Simulation summary

Task: estimate the r2SCAN meta-GGA result for Ti5Te4 [I4/m] (at 300 K) (remark: These force constants put the top of the spectrum at 262 cm⁻¹, where frozen waves give 276, so the fit is doubtful).
Answer: lattice thermal conductivity 2.8 W/(m K), isotopically pure lattice thermal conductivity 2.9 W/(m K), lattice thermal conductivity in 100 nm grains 2.0 W/(m K), lattice thermal diffusivity 1.7 mm²/s, isochoric heat capacity 1.69 MJ/(m³ K) and heat capacity weighted anharmonic linewidth percent of frequency 2.2

Q: What does r2SCAN meta-GGA give for Li2ZrN2 [P-3m1, trigonal] (T = 600 K)?
A: The lattice thermal conductivity is 6.0 W/(m K), the isotopically pure lattice thermal conductivity is 6.1 W/(m K), the lattice thermal conductivity in 100 nm grains is 4.8 W/(m K), the lattice thermal diffusivity is 1.6 mm²/s, the isochoric heat capacity is 3.74 MJ/(m³ K) and the heat capacity weighted anharmonic linewidth percent of frequency is 4.6.